At the r2SCAN+D3(BJ) level, S3Se7Sn3V2 (space group P3m1, trigonal) (cell parameters taken from V2Pt3S3Se7) shows a DOS within ~0.4 eV of EF of 0.381 states/eV per atom, a spin polarization P close to the Fermi level of 72.76 % and a largest atomic spin magnetic moment of 1.563 μ_B.

At the SevenNet-0+D3(BJ) (machine-learned potential) level, F2O6P2Ti (space group P-3, trigonal) shows a formation energy from the elements of -2.61 eV/atom.

According to N12, the zirconium titanium nitride Zr3TiN (space group Pm-3m, cubic) (remark: without LO-TO splitting) has a highest optical phonon frequency at Γ of 543 1/cm.

According to PBEsol, the potassium copper bromide K4CuBr5 (space group R3m, rhombohedral) has a volume of 40.4 Å³/atom.

At the HSE12 level, At2Cl2Cs2Sn (space group I4/mmm, tetragonal) shows a theoretical Eg (direct) of 2.316 eV and a hole effective mass (harmonic mean over directions) of 0.337 mₑ.

At the PET-OMat-S (machine-learned potential) level, the calcium chromium cobalt carbide CaCrCoC2 (space group I-4m2, tetragonal) shows a formation energy from the elements of -0.11 eV/atom.

According to HSE06, ordered Cd0.5Hg0.5S (space group R3m, rhombohedral) ((10-10)-plane biaxial strain: +1.5%) has a volume of 26.1 Å³/atom.

According to rVV10, C12H12S4 (space group P21/c, monoclinic) (under an applied pressure of 2 GPa) has a hole effective mass (harmonic mean over directions) of 0.760 mₑ.

At the vdW-DF3-opt1 level, MoRu2Zn (space group Fm-3m) shows a formation energy from the elements of -0.06 eV/atom.

At the PET-OMAD-S (machine-learned potential) level, AsAuSe2Y4 (space group P2/m, monoclinic) shows a volume of 23.7 Å³/atom.

According to PBEsol+D3(BJ), the aluminum germanide Al8Ge (space group I4/mmm, tetragonal) has a volume of 15.8 Å³/atom.

According to N12, MgFe2Pd9 (space group I4/mmm) (I4/mmm order with 67% unlike pairs) (remark: doubtful: it includes the strain energy of another functional's geometry) has an energy relative to the P4/mmm ordering of 4.461 meV per atom.

At the LDA level, CNNaO (space group Cmcm, orthorhombic) (under an applied pressure of 8 GPa) shows a theoretical Eg (direct) of 4.682 eV.

At the r2SCAN level, Cs2HKO8Se2 (space group C2/m, monoclinic) shows a theoretical bandgap energy of 4.81 eV.

According to PBEsol, SrRhBr6 (space group R-3m) has a formation energy from the elements of -1.07 eV/atom.

According to rVV10, the tin platinum sulfide Sn2PtS6 (space group C2/m, monoclinic) (under an applied pressure of 6 GPa) has a hole effective mass (harmonic mean over directions) of 0.445 mₑ.

At the r2SCAN level, the lanthanum yttrium copper oxide LaYCu2O4 (space group P-3m1, trigonal) shows a formation energy from the elements of -2.56 eV/atom.

At the HSE06 level, BaAg2IrF8 (space group P2/m) shows a largest atomic spin magnetic moment of 0.801 μ_B.

At the SevenNet-l3i5 (machine-learned potential) level, the rubidium silver fluoride RbAg3F6 (space group Cmmm, orthorhombic) shows a lowest ω_opt(Γ) (< 0 if imaginary) of -81.75 1/cm.

According to PBEsol, the silver gallium sulfide AgGaS2 (space group R3m, rhombohedral) (cell parameters taken from AgAlS2) has an absorption edge at α = 10 μm⁻¹ of 2.274 eV, an optical reflectivity at a wavelength of 589 nm of 33.13 %, a refractive index n (λ = 589 nm) of 3.676, an extinction coefficient at 589 nm of 0.349, a refractive index n (λ = 193 nm) of 2.343 and an extinction coefficient at 193 nm of 2.278. When unstrained AgGaS2 (chalcopyrite, I-42d) is measured, the refractive index is 2.4 (mid-infrared).

According to r2SCAN, Zr2Cd3Ga (space group Fmmm) has a formation energy from the elements of -0.21 eV/atom.

At the r2SCAN-L level, HfSe6Te2Zr3 (space group P3m1, trigonal) (remark: doubtful: it includes the strain energy of another functional's geometry) shows a formation energy from the elements of -1.36 eV/atom.

According to PET-MAD-S 1.6 (machine-learned potential), the copper gallium aluminum oxide Cu2GaAlO4 (space group P-3m1, trigonal) ((0001)-plane biaxial strain: +1.6%) has a strain energy per atom of 5.341 meV per atom and a direction-averaged in-plane stress σip (positive for tension) of 4.977 GPa.

At the PBEsol level, BGa2N3 (space group Imm2, orthorhombic) (under an applied pressure of 10 GPa) shows a hole effective mass (harmonic mean over directions) of 0.514 mₑ.